reaction Co(CH3CH(CH3)NCHCHNC(CH3)CH3)(iPr-dad)* → Co(iPr-dad)* + CH3CH(CH3)NCHCHNC(CH3)CH3* on Al/Co-terminated CoAl(110), iPr-dad: 1,4-diisopropyl-1,4-diazabutadiene | harmonic transition-state theory on RPBE//rev-vdW-DF2 (remark: the program warned about an electronic state; the barrier may be far too high, as the path may not begin at the reactant's lowest pose) | log10 k_fwd (s⁻¹) at 200 °C: 7.3 | log10 k_fwd (s⁻¹) at 300 °C: 8.3 | log10 k_fwd (s⁻¹) at 400 °C: 9.1
clean AlN(10-10), surface N atom (bonded to 3 Al, and to Hf of the adsorbate; 0.2 Å above the adsorbate-free surface's top heavy atom) beside reacted Hf(NEtMe)4 (split into C9H24HfN3 (on Al and N) and C3H8N (on Al)), coverage 0.59 per nm² | HSE06 ΔSCF on r²SCAN+rVV10 geometries (remark: its lab check passed, but had no case like this; other products may be lower) | binding energy Eb of the nitrogen 1s level with respect to the vacuum level of the surface without adsorbates (calibrated to one measured line): 401.24 eV | XPS chemical shift of N 1s from the substrate component: 0.12 eV
cubic copper (Cu) (Fm-3m, #225), Ni_Cu + B_i defect complex, 108-site supercell, 1.84 Å apart, sharing 4 host neighbours, B beside 5 Cu | PBEsol on rescaled r²SCAN geometries (remark: not checked against measurements; the lone B has another site of nearly the same energy) | binding energy Eb (positive values indicate an attractive interaction): 0.445 eV
amorphous indium gallium zinc oxide with an atomic ratio of In:Ga:Zn = 4:2:3, O atom (neighbours Ga at 1.82 Å (which has 4 O), Ga at 1.96 Å (5 O), In at 2.09 Å (5 O)), defect-free, quenched sample 5, 1 eV broadening, energy scale calibrated to ZnO's measured peak | r²SCAN with half a core hole (remark: such values missed their lab check; a learned potential made the glass) | E_onset (O K-edge, σ = 0.25 Mb): 532.22 eV | O K-edge XAS centroid (528–548 eV): 538.84 eV | energy of the 1st of 2 peaks in the oxygen K-edge X-ray absorption spectrum: 535.5 eV | position of the 2nd of 2 oxygen K-edge absorption peaks: 538.5 eV
wolfram (W) (Im-3m, #229), ordered alloy with tantalum at a site fraction x = 1/16 on the tungsten sublattice, neutral W15Ta cell of symmetry Pm-3m, in tension along [100], other stresses relaxed | r2SCAN meta-GGA | interatomic distance for the most elongated W–W neighbor pair under 12.5% tensile strain: 3.613 Å | interatomic distance for the most elongated W–W neighbor pair under 15% tensile strain: 3.711 Å | interatomic distance for the most elongated W–W neighbor pair under 17.5% tensile strain: 3.824 Å | interatomic distance for the most elongated W–W neighbor pair under 18.8% tensile strain: 3.876 Å | interatomic distance for the most elongated W–W neighbor pair under 20% tensile strain: 3.934 Å
TiO2 (I41/amd), anatase structure, in tension along [100], other stresses relaxed | DFT (PBEsol) (remark: past the first instability in r2SCAN) | σ_true (tension, ε = 20%): 25.2 GPa | σ_true (tension, ε = 22.5%): 25.2 GPa | σ_true (tension, ε = 25%): 24.9 GPa | σ_true (tension, ε = 27.5%): 24.3 GPa
surface reaction of acac ligands with adsorbed H2O2 to adsorbed Hacac and OOH on Pt(111), Hacac: acetylacetone (enol), acac: acetylacetonate | harmonic transition-state theory on r²SCAN+rVV10//rev-vdW-DF2 (remark: the same calculation in rev-vdW-DF2 missed its lab check on barriers; a lower minimum lies just before the saddle) | log10 of the site-normalized forward rate constant in s⁻¹ at unit coverages, 200 °C: 13.0 | log10 of the site-normalized forward rate constant in s⁻¹ at unit coverages, 300 °C: 13.1 | log10 of the site-normalized forward rate constant in s⁻¹ at unit coverages, 400 °C: 13.0
amorphous In-Zn-O with In:Zn = 1:2, O atom (bonded to 1 In and 2 Zn at 1.92 to 2.05 Å), defect-free, quenched sample 4 | r2SCAN meta-GGA (remark: such values missed their lab check; a learned potential made the glass) | ¹⁷O quadrupolar coupling constant C_Q: 5.24 MHz | asymmetry parameter of the nuclear quadrupole interaction: 0.36
(111)-oriented germanium in which every top surface atom carries one H atom, etch step (*Ge)2GeBr2 + HBr(g) → (*Ge)GeBr3 + *GeH (HBr breaking the Ge-Ge back bond; once the site has reacted with 1 HBr), 1.25 nm² cell | r²SCAN+rVV10 (remark: its k-points omit Γ, so the gap may be too wide) | vacuum-referenced highest occupied eigenvalue of the slab prior to the step: -5.21 eV | lowest unoccupied orbital energy of the initial slab on the absolute vacuum scale: -3.79 eV
monoclinic zirconium(IV) oxide, O-site Cl adjacent to Zr-site Al, charge -1, spin 1/2, on the O site with 3 Zr at a mean 2.09 Å, about C1 symmetry, nucleus: Zr with 6 O at 2.11 to 2.29 Å and 1 Cl at 2.52 Å, with the most spin | r²SCAN on HSE06 geometries (remark: hardly checked against measurements for such a metal; the orbital term is left out, and may be large; the isotropic part lacks core polarization; in a test radical the isotropic part was over 25% off the all-electron value) | anisotropic component (A∥ − A_iso)/2 of the ⁹¹Zr hyperfine tensor: -8.83 MHz
amorphous In2O3, O atom (bonded to 3 In; 2.64 Å from the defect) at interstitial H (charge -1; as a hydroxyl; nearest metals In at 2.6 Å, In at 2.7 Å, In at 2.8 Å, In at 3.5 Å and In at 3.6 Å) | r2SCAN meta-GGA (remark: not checked against measurements; a learned potential made the glass; the structure isn't a minimum in HSE06; it may ionize in a larger cell; metals trap two of the electrons, and in HSE06 such forms are almost never as stable as charge +1; includes a lasting rearrangement of the glass; without the cell's charged background, about 0.2 eV higher per unit of positive charge; with the core hole its sign may differ) | O 1s XPS binding energy shift (initial-state approximation) referenced to the mean of all O sites in the defect-free film: -0.27 eV | defect-induced initial-state shift in the O 1s binding energy of the same atom: -0.43 eV
SiH3 adsorbed on Si-terminated NbSi2(10-12) precovered with 13.7 Si per nm², 1.53 nm² cell | RPBE//rev-vdW-DF2 (remark: the same calculation in rev-vdW-DF2 missed its lab check on clean surfaces; the layer has a lower arrangement that the search missed) | energy of formation from SiH4(g) and H2(g): -0.37 eV | shift in adsorption energy vs. the clean surface (positive if weaker): 0.04 eV
the aqueous cleavage of the Nb-O bond of NbO(OH)2-ONbO(OH)2 (a cluster model of Nb2O5) by HF, 3 further explicit waters, etchant at 1 mol/L, a path on which the metal first binds the new group | ωB97M-V/C-PCM//B3LYP-D4 (remark: this method missed its lab check; the metal has fewer neighbors than in many solids, so may react far more easily than its film; the metal may hold too few waters; ωB97M-V's barriers on metals are below measured ones; forms with a further bridge, which can be much lower, were left out) | activation free energy at 25 °C (largest rise from the reactants or any earlier minimum): 42.6 kJ mol⁻¹ | base-10 logarithm of the per-bond Eyring rate in s⁻¹ at 25 °C and an etchant concentration of 1 mol L⁻¹: 5.3
near-interface Ga dangling bond backed by three N, SiO2 on the polar faces of Al0.25Ga0.75N, 0.6 Å into the Al0.25Ga0.75N from interface 1, the metal face, (0001), of Al0.25Ga0.75N against SiO2, total charge 0, reaction: among the atoms of Ga• + HF, a step that breaks F-H and forms Al-F and O-H | r²SCAN+rVV10 (remark: one path at one site in one model; an end point may not be fully relaxed; the path dips below its end; not checked against measurements) | EFS relative to neutral DB + HF(g): -1.86 eV
tetragonal P42/nmc HfO2 with Sr and Ta substituting 6.25% and 12.5% of the cations, respectively, stress-free, one quasi-random Hf26Ta4Sr2O64 cell | HSE06 hybrid DFT (remark: the same calculation in r2SCAN+rVV10 missed its lab check; the tetragonal cell is distorted, and is tetragonal only on average) | one third of the trace of the static dielectric tensor at fixed strain: 28.4 | lowest principal low-frequency permittivity at constant strain, electronic plus ionic: 24.0 | intermediate principal static dielectric constant at constant strain: 29.6 | highest principal static k value at fixed strain: 31.5
gaseous TaCl3(OEt), name: trichloro(ethoxo)tantalum | G0W0@ωB97X-D3(BJ)//ωB97X-D3(BJ) (remark: not checked against measurements) | vertical ionization energy from occupied level 19 (counted from the HOMO, degenerate levels as one): 24.5 eV | vertical ionization energy from occupied level 20 (counted from the HOMO, degenerate levels as one): 24.8 eV | vertical ionization energy from occupied level 21 (counted from the HOMO, degenerate levels as one): 31.4 eV